Calculated properties

r2SCAN predicts that K3La3PtO8 (R-3m) has a heat of formation of -2.39 eV/atom. r2SCAN+U gives AgCuCd2F8 (silver copper cadmium fluoride) (P-1, #2) a magnetic moment of 0.00 Bohr magnetons per atom. r2SCAN+rVV10 gives Cs2YInI6 (cesium yttrium indium iodide) (Fm-3m, #225) a computed smallest direct gap including spin–orbit coupling (SOC) of 2.42 eV. r2SCAN+rVV10 predicts that FrBiPo2 (R-3m) has a heat of formation of -0.55 eV/atom. r2SCAN gives Rh2IrAu (P4/mmm) a closest Rh–Ir contact distance of 2.66 angstrom and a first-neighbor distance r(Au–Au) of 2.75 angstrom. r2SCAN gives TlSeO4 (R32) a Vzz(Se) of -5.57 ×10²¹ V/m² and an asymmetry parameter η of the Se EFG tensor of 0.00. r2SCAN+rVV10 predicts that BiAsSe3 (P21/m, #11) has a computed energy band gap of 0.58 eV. r2SCAN+rVV10 gives La4Rh2I (lanthanum rhodium iodide) (R-3m, #166) a heat of formation of -0.88 eV/atom. r2SCAN shifted to the HSE06 gap gives Li2ZnHfO4 (lithium zinc hafnium oxide) (I-4m2, #119) a static index of refraction (electronic only) of 1.93, an ion-clamped dielectric constant of 3.74, an index of refraction at 589 nm of 1.96, a zero-frequency electronic birefringence Δn(0) of 0.034, a birefringence at 589 nm of 0.035 and an Abbe's number of 45. r2SCAN predicts that Hf3Zn intermetallic (Pm-3m, #221) has an average Hf Bader charge of 0.40 e and an average Zn Bader charge of -1.20 e. r2SCAN predicts that Hf2Rh2Cu2InAl (P-4m2) has a 5d-projected electron count per Hf site in the occupied bands of 3.0, a centre of gravity of the occupied Hf 5d states with respect to the Fermi energy of -2.81 eV, a 4d-projected electron count per Rh site in the occupied bands of 8.4, a centre of gravity of the occupied Rh 4d states with respect to the Fermi energy of -2.84 eV, a 3d-projected electron count per Cu site in the occupied bands of 9.7 and a centre of gravity of the occupied Cu 3d states with respect to the Fermi energy of -3.55 eV. r2SCAN gives Ni5IrGa6 intermetallic (C2/m, #12) an average QTAIM atomic volume of Ni of 12.0 Å³, an average QTAIM atomic volume of Ir of 18.6 Å³ and an average QTAIM atomic volume of Ga of 11.5 Å³.